Calculations on the open step along [11-2] on the (111) surface of NiSi2 (fluorite structure, unreconstructed, terrace ending in a whole Si-Ni-Si layer, one layer high, from the vicinal (375) surface with terraces 9.5 Å wide, third lowest-energy edge termination in PBEsol at midway chemical potentials, whose least coordinated atom is Ni with 4 neighbours, with 1 fewer Si atom per period than the crystal and its terraces would have, for the Ni atom with 6 neighbours within 2.80 Å) with PBEsol yield an outward displacement from the bulk position normal to the vicinal surface of -0.14 Å, a mean bond-length relaxation (d − d_bulk)/d_bulk of -1.8 % and an εd − EF (occupied states only) of -2.89 eV.
Calculations on interstitial H in amorphous In-Ga-Sn-Zn oxide (In:Ga:Sn:Zn = 2:1:1:2) (145-atom cell, configuration 6) with DD-PBE0 + transition-state theory with r2SCAN prefactors (remark: a learned potential made the glass; the activation energy is too high, to judge by measurements on In-Ga-Zn oxides) yield a base-10 logarithm of the defect diffusivity in cm²/s at 100 °C in the +1 charge state of -22.4, a base-10 logarithm of the defect diffusivity in cm²/s at 200 °C in the +1 charge state of -17.6, a base-10 logarithm of the defect diffusivity in cm²/s at 300 °C in the +1 charge state of -14.5 and a base-10 logarithm of the defect diffusivity in cm²/s at 400 °C in the +1 charge state of -12.4.
With RPBE at r2SCAN's lattice, we obtain for the (Hᵢ–Hf_{Al}) defect complex in θ-aluminum oxide (charge -2, Cs symmetry, local vibrational mode: the highest of 3) a harmonic vibrational frequency (100-site supercell, single k-point) of 1661 cm-1.
Calculations on dissociative electron attachment to gas-phase WBr₆ yielding WBr₅⁻ + Br with CCSD(T)//ωB97X-D3(BJ) (remark: not checked against measurements; a large triples correction) yield a thermodynamic energy threshold E_thr at 0 K of -2.27 eV.
With r2SCAN-D4//ωB97X-D3(BJ), we obtain for the gas-phase dissociative electron attachment e⁻ + Pt(MeCp)HMe2 → Pt(MeCp)HMe⁻ + CH3 (remark: not checked against measurements) a thermodynamic energy threshold E_thr at 0 K of 0.67 eV.
With rev-vdW-DF2, we obtain for the band of the symmetric Si-C stretch of CH3 bonded to Si (one mode per cell) at the reacting site after the step O-H* + SiMe3(NMe2) → O-SiMe3* + HNMe2 on AlN(10-10) fully covered with Al–OH and N–H groups (one adsorbate per top-layer Al or N) (in-plane cell area of 0.9 nm²) (remark: the product may have lower forms) a mean length of the bonds involved in the stretch of 1.879 Å.
Calculations on Si3Ge (P-4m2) with Sb on 0.521% of the Si sites (1.9×10²⁰ cm⁻³) (ordered alloy, periodic array of neutral dopants, site beside 2 Si and 2 Ge, at the undoped r2SCAN lattice, site symmetry mm2, no spin-orbit coupling) with LAK on r2SCAN geometries (remark: not checked against measurements; another form is close in energy, and other methods may prefer it; the sampled k-points may miss some valleys) yield an electron Fermi energy (EF − Ec) with the donors replaced by host atoms and their electrons compensated by jellium of 0.200 eV.
Calculations on the band of the O-C stretch of CH3 bonded to O (one mode per cell) at the reacting site before the step OMe* → H2C=O* + H* (earlier: OMe is adsorbed alone) on pristine Ru(0001) slab (in-plane cell area of 1.0 nm²) with PBEsol (remark: not checked against measurements) yield an infrared band strength per cell for out-of-plane polarisation of 45 km/mol.
Calculations on Mg on Ca's site next to a vacancy of Ca in CaF2 (space group Fm-3m) (in the lowest form on its migration path) with PBEsol (remark: not checked against measurements) yield a minimum eigenvalue of the elastic dipole tensor P(q = -2), electron chemical potential at the VBM (positive for a defect that expands the host) of 3.3 eV, an elastic dipole tensor, middle principal component, q = -2, EF at VBM, positive if the defect expands the lattice of 5.0 eV and a largest elastic dipole eigenvalue at charge -2, Fermi energy at the valence-band maximum (positive if the lattice expands) of 6.8 eV.
Calculations on Al(acac)(CH₃)₂* → Al(CH₃)₂* + acac* on Cu(111) (acac: acetylacetonate) with optB88-vdW//rev-vdW-DF2 (remark: the same calculation in rev-vdW-DF2 missed its lab check; DFT didn't follow the whole path; the top lies below the separated reactants or products) yield an activation energy (Ea) relative to the adsorbed reactant state of 1.56 eV and a TS energy vs. gas-phase reactant of 0.66 eV.
Calculations on Ni_Al substitutional defect at the Σ3 (112)/[1-10] symmetric tilt GB in L1₂ Al₃Sc (1.22 solute atoms/nm²) with r2SCAN yield a minimum Ni-Al distance of 2.50 Å, a minimum Ni-Sc distance of 2.75 Å, a Q_Bader of solute Ni of -1.62 e and a GB expansion along the plane normal, referenced to the clean GB of -0.07 Å.
With ωB97M-V/SMD//B3LYP-D4, we obtain for the oxidation of the Si–Si bond in the silicon cluster model SiH₂F-SiH₃ by ClO⁻ in aqueous solution (with 3 extra water molecules treated explicitly, 1 mol L⁻¹ etchant, oxidation via a multistep mechanism) (remark: this method missed its lab check; rough, as its top isn't a saddle; only the oxidant's O transfer was searched, and its Cl transfer may be much faster) a gas-phase electronic energy term in the Gibbs free energy barrier ΔG‡ at 25 °C of -60.1 kJ mol⁻¹, a contribution of implicit solvation to the free energy of activation at 25 °C of 38.9 kJ mol⁻¹, a ΔZPE term of the free-energy barrier ΔG‡ at 25 °C of 9.3 kJ mol⁻¹, a thermal enthalpy component of the free energy barrier at 25 °C of -2.5 kJ mol⁻¹ and an entropy term (-TΔS) of the free energy barrier at 25 °C of 55.1 kJ mol⁻¹.
Calculations on cleavage on the (11-20) plane of Re (space group P63/mmc) with r2SCAN (remark: this method missed its lab check; in r2SCAN the structure is unstable, or nearly so, even before it's strained; leaves out plastic flow and lattice trapping) yield a lowest mode-I Griffith critical stress intensity KG among all crack-front directions of 1.82 MPa m^0.5 and a maximum Griffith mode-I fracture toughness over crack-front directions of 1.86 MPa m^0.5.
With ωB97X-D3(BJ), we obtain for the first-order saddle point on the gas-phase ligand-exchange pathway from TaH₃Cl₂ + SiH₄ to TaH₄Cl + SiH₃Cl (singlet pathway) a forming Si–Cl bond length of 2.37 Å and a Si–Cl Mayer bond order (forming bond) of 0.64.
Calculations on a free-standing (111) nanofilm (thickness 1.19 nm) of elemental silver (space group Fm-3m) (5 atomic planes, ordered array of 6.9 Cl adatoms per nm² on the upper surface) with RPBE on rescaled r2SCAN geometries (remark: this method missed its lab check on elements' work functions) yield an average work function of the top and bottom surfaces of 5.09 eV.
With a mean-field microkinetic model on RPBE//rev-vdW-DF2 (worse than guessing on published processes), we obtain for two-step (AB) thermal ALD of Ir on single-crystal Ir(111), A = Ir(CH₂CHCH₂)(CO)₃, B = H₂O (doses: 10 Pa for 2 s then 100 Pa for 10 s, with 5 s purges) (remark: this model missed its lab check; the model has no sink for the precursor's carbon, so any that stays limits growth; no growth of Ir, with solid C favoured; that may be false, as this functional puts deposition too far uphill) a net areal density of Ir atoms added per cycle at 100 °C of 0.00 atoms/nm².